Crystal & Case & Method & Remark & Result \\
\hline
amorphous HfO$_2$ surface bearing 6.7 OH groups per nm² & trichloro(cyclopentadienyl)hafnium adsorbed on a full inhibitor layer of aniline (bound by aniline + OH* → C6H6N* + H2O; 4.2 per nm²), in-plane cell area 1.19 nm² & rev-vdW-DF2//r²SCAN+rVV10 & not checked against measurements; one patch of a glass that a learned potential made & energy change on adsorption of the intact molecule (negative if bound) -0.54 eV \\
bare ruthenium(0001) & reaction Ru(tmm)(CO)3 → Ru(tmm)(CO)2* + CO* (Ru(tmm)(CO)3 = tricarbonyl(trimethylenemethane)ruthenium) at a full inhibitor layer of p-toluidine (bound by toluidine → C7H8N* + ½ H2; 1.9 per nm²), in-plane cell area 1.57 nm² & optB88-vdW//r²SCAN+rVV10 & not checked against measurements; the inhibitors move aside, over an unknown barrier & adsorbed-product state energy with respect to the isolated reactants -1.27 eV \\
bare tungsten(110) & MoCl5 adsorbed on a full inhibitor layer of benzenethiol (bound by PhSH → C6H5S* + ½ H2; 2.0 per nm²), in-plane cell area 1.48 nm² & transition-state theory on r²SCAN+rVV10 & not checked against measurements; the inhibitors move aside, over an unknown barrier; with estimated vibrations & log10(A$_{des}$ / s⁻¹) for molecular desorption at 400 °C 18.7 \\
amorphous SiO2 with 4.1 OH per nm² & reaction O-[C5H10F3Si]* + MoO2Cl2 → O-MoOCl2(O[C5H10F3Si])* at a full inhibitor layer of (dimethylamino)dimethyl(3,3,3-trifluoropropyl)silane (bound by SiMe2(C2H4CF3)(NMe2) + H* → SiC5H10F3* + C2H7N; 2.1 per nm²), 1.45 nm² cell & optB88-vdW//r²SCAN+rVV10 & not checked against measurements; one patch of a glass that a learned potential made; the slab has a lower form & adsorbed-product state energy with respect to the isolated reactants -0.35 eV \\
pristine TiN(100) & reaction C4H7O* + H2O → butanal + OH* at a full inhibitor layer of butanal (bound by butanal → C4H7O* + ½ H2; 5.6 per nm²), in-plane cell area 1.78 nm² & RPBE//r²SCAN+rVV10 & r2SCAN+rVV10 missed its lab check on layers' densities and losses; other bonds change too & adsorbed-product state energy with respect to the isolated reactants -0.86 eV; energy of the separated products relative to the separated reactants -1.65 eV; by-product desorption energy -0.79 eV \\
bare copper(111) & reaction C4H3S* + H2O → thiophene + OH* at a full inhibitor layer of thiophene (bound by thiophene → C4H3S* + ½ H2; 4.7 per nm²), 1.48 nm² surface unit cell, gas-phase pressure of 10 Pa & transition-state theory on optB88-vdW//r²SCAN+rVV10 & r2SCAN+rVV10 missed its lab check on layers' densities and losses; a higher saddle may lie on the way; the reference surface relaxed to a lower form; the surface rearranged as it relaxed & log10(k_−1/s⁻¹) for the reverse step at 250 °C -1.1; lg of the reactive collision probability at the surface at 250 °C -9.9 \\